First-principles data

crystal, symmetry, theory, remark, result
rhombohedral Zr5AlSiC3, "R3m, rhombohedral", DFT-PBEsol, -, atomic volume 15.7 Å³ per atom
orthorhombic Nb5B6, "Cmmm, orthorhombic", DFT-PBE, doubtful: it includes the strain energy of another functional's geometry, E_form -0.78 eV per atom